Q: What does PBEsol give for VScO₄ (No. 13) (at 12 GPa)?
A: The lowest zone-centre optic mode frequency (negative when imaginary) is 170.8 cm^-1, the average high-frequency dielectric constant is 6.880 and the static refractive index n(0) averaged over directions is 2.623.

Task: estimate the r²SCAN result for ZrCuIn5 (P4/mmm).
Answer: ρ_ph(300 K) in the ab plane 39.51 μΩ-cm, c-axis electron-phonon resistivity at room temperature 61.94 μΩ-cm, electron-phonon coupling strength λ 0.870 and electron MFP at room temperature 4.053 nm

Task: estimate the PET-MAD-S 1.6 (machine-learned potential) result for TaCu₃S₃Se (No. 160).
Answer: atomic volume 21.2 Å³ per atom

Task: estimate the HSE06 result for Pt₂PdMnO₆ (No. 65) (remark: not the ground state; doubtful).
Answer: theoretical band-gap energy 1.57 eV

Q: What does PBEsol give for ScMg₂Ge (No. 123)?
A: The ΔE_f is -0.39 eV per atom.

Q: What does r²SCAN give for V₂SnO₆ (No. 15)?
A: The density ρ is 5.146 g/cm3, the ⟨d_NN⟩ is 1.763 angstrom, the lattice constant a is 16.20 angstrom, the lattice parameter b is 4.624 angstrom, the lattice parameter c is 5.463 angstrom and the β (conventional cell) is 93.10 °.

Q: What does HSE06 give for In₄AlGa₂P₇ (No. 44)?
A: The atomic volume is 23.3 Å³ per atom.

Q: What does vdW-DF-C09 give for IrFe₄ (No. 87)?
A: The net magnetic moment μ is 2.19 μB/atom.

Task: estimate the HSE06 result for GaBiF₆ (No. 148) (-1% biaxial strain in the (11-20) plane).
Answer: theoretical band-gap energy 6.25 eV

Task: estimate the HISS+SOC result for Rh₃Sc₂Y (No. 123) (remark: doubtful).
Answer: electronic density of states near the Fermi level (within about 0.2 eV) 0.183 states/eV per atom

Task: estimate the PET-OMat-S (machine-learned potential) result for Zr2VCN2 (Cm).
Answer: G_VRH 96.93 GPa, isotropic Young's modulus in the Voigt–Reuss–Hill (VRH) scheme 253.4 GPa, ν_H 0.307, longitudinal sound speed in the polycrystalline material 7.295 km/s, v_t (polycrystal) 3.849 km/s and θ_D^el 566.5 K

Task: estimate the HSE03 result for Al₅Nb₃ (No. 47).
Answer: electronic density of states near the Fermi level (within about 0.2 eV) 0.442 states/eV per atom

Task: estimate the HSE06 result for Ga₂AlZn₃Ir₆ (No. 71).
Answer: theoretical band-gap energy 0.00 eV

Q: What does HSE06 give for In₂MgSeS₃ (No. 1) (+2.4% uniaxial strain along [100])?
A: The theoretical band-gap energy is 2.74 eV.

Task: estimate the GLLB-SC result for magnesite (MgCO₃) (+0.75% biaxial strain in the (0001) plane).
Answer: theoretical E_g (direct) 8.929 eV

Task: estimate the HSE06 result for Mo₅ZrGe₂ (No. 115) (remark: without LO-TO splitting).
Answer: highest-frequency Γ mode without LO–TO splitting 348 cm^-1